First-principles data

Ru5Si3 (Pbam), (010) surface, ending in half a plane of RuSi over Ru / r²SCAN / change in distance of the outermost Ru atoms from the slab midplane on relaxation -0.21 Å / change in distance of the outermost Si atoms from the slab midplane on relaxation -0.14 Å
Mg3Nb2O8 (Cmce), (001) surface, ending in half a plane of Mg2O2 over O, Nb, MgO4, Nb, O and Mg2O2 / r²SCAN / change in distance of the outermost Mg atoms from the slab midplane on relaxation -0.20 Å / change in distance of the outermost O atoms from the slab midplane on relaxation 0.06 Å
cubic GdAg$_{2}$In (Fm$\bar{3}$m), (111) slab, terminated by a half-occupied layer of In, with Ag beneath / r²SCAN / change in distance of the outermost In atoms from the slab midplane on relaxation -0.27 Å
Cs2Li2GeO4 (P-1), (010) surface, ending in CsO over Li / r²SCAN / change in distance of the outermost Cs atoms from the slab midplane on relaxation -0.41 Å / change in distance of the outermost O atoms from the slab midplane on relaxation -0.07 Å
rhombohedral CoCO$_{3}$ (cobalt(II) carbonate) (R$\bar{3}$c), (10$\bar{1}$4) slab, O-terminated, with CoCO beneath / r2SCAN+U / change in distance of the outermost O atoms from the slab midplane on relaxation -0.05 Å
Bi4Nb2O11 (P-1), (010) surface, ending in BiO over O / r²SCAN / change in distance of the outermost O atoms from the slab midplane on relaxation -0.16 Å / change in distance of the outermost Bi atoms from the slab midplane on relaxation -0.32 Å
tetragonal BaAg$_{2}$As$_{2}$ (I4/mmm), (001) slab, terminated by a half-occupied layer of Ba, with As beneath / r²SCAN / change in distance of the outermost Ba atoms from the slab midplane on relaxation -0.39 Å
cubic TiRhIrZn (F$\bar{4}$3m), (110) slab, TiRhIrZn-terminated, with TiRhIrZn beneath / r²SCAN / change in distance of the outermost Ti atoms from the slab midplane on relaxation -0.07 Å / change in distance of the outermost Rh atoms from the slab midplane on relaxation -0.10 Å / change in distance of the outermost Ir atoms from the slab midplane on relaxation -0.11 Å / change in distance of the outermost Zn atoms from the slab midplane on relaxation 0.30 Å
boron subarsenide (B$_{6}$As), (10$\bar{1}$1) slab, As-terminated, with B beneath / r²SCAN / change in distance of the outermost As atoms from the slab midplane on relaxation 0.18 Å
CsLuCdTe3 (Cmcm), (011) surface, ending in Cd over Te / r2SCAN+rVV10 / change in distance of the outermost Cd atoms from the slab midplane on relaxation -0.26 Å
double perovskite Ba$_{2}$MgMoO$_{6}$, (100) slab, terminated by a half-occupied layer of Ba, with O beneath / r²SCAN / change in distance of the outermost Ba atoms from the slab midplane on relaxation -0.28 Å
Ba2V2O7 (C2/m), (110) surface, ending in O over O and Ba / r²SCAN / change in distance of the outermost O atoms from the slab midplane on relaxation -0.28 Å
Ti₄AlBi₂ (I4/mcm, #140), (110) surface plane, terminated by half a layer of Bi over 2 Ti / r²SCAN / change in distance of the outermost Bi atoms from the slab midplane on relaxation 0.00 Å
cubic TmN (thulium nitride) (Fm$\bar{3}$m), (100) slab, TmN-terminated, with TmN beneath / r²SCAN / change in distance of the outermost Tm atoms from the slab midplane on relaxation -0.06 Å / change in distance of the outermost N atoms from the slab midplane on relaxation -0.10 Å
trigonal TaNiP$_{8}$ (P$\bar{3}$1c), (0001) slab, terminated by a half-occupied layer of Ni, with P beneath / r²SCAN / change in distance of the outermost Ni atoms from the slab midplane on relaxation -0.42 Å
tetragonal Ho$_{2}$Pd$_{2}$In (P4/mbm), (110) slab, terminated by a half-occupied layer of In, with Ho beneath / r²SCAN / change in distance of the outermost In atoms from the slab midplane on relaxation -0.15 Å